compound & symmetry & system & theory & remark & result \\
\hline
B2 C1 Ni1 Rh1 Y1(1 0 0) slab & I-4m2 & t_film = 7.2 Å & TM & - & mean density of states in a window of roughly ±0.2 eV centred on EF 0.337 states/eV per atom \\
Ag1 Pd1 Zr1(1 1 0) slab & I4mm & t_film = 7.4 Å & rev-vdW-DF2 & - & mean density of states in a window of roughly ±0.2 eV centred on EF 0.688 states/eV per atom \\
Mo1 Ti4(0 1 0) slab & P21/m & t_film = 8.7 Å & PBEsol & - & mean density of states in a window of roughly ±0.2 eV centred on EF 1.748 states/eV per atom \\
Pd2Ni2AgIn5 & P3m1 & (11-20) surface, 6.6 Å film & r2SCAN+rVV10 & doubtful & mean density of states in a window of roughly ±0.2 eV centred on EF 0.545 states/eV per atom \\
Zr2NiZn3 & P63/mmc & (10-10) surface, 8.8 Å film & PBEsol & - & mean density of states in a window of roughly ±0.2 eV centred on EF 0.930 states/eV per atom; spin polarization near the Fermi level 1.65 %; highest spin moment of any atom 0.381 Bohr magnetons \\
Ag1 Cu1 Sn1(1 0 0) slab & I4/mmm & t_film = 8.2 Å & HSE06 & doubtful: the cells may differ in a second way, such as a distortion that only some of them made, so their differences needn't come from the stated change & mean density of states in a window of roughly ±0.2 eV centred on EF 0.246 states/eV per atom \\
La1 P2 Sc1 & - & (11-20) film, around 12 Å in thickness, indices relative to the ordered structure's axes, outermost La exchanged for Y & HSE06 & - & mean density of states in a window of roughly ±0.2 eV centred on EF 0.108 states/eV per atom \\
B2 Ca1 Pt6(10-11) slab & P6/mmm & t_film = 10.8 Å & r2SCAN & - & mean density of states in a window of roughly ±0.2 eV centred on EF 0.466 states/eV per atom \\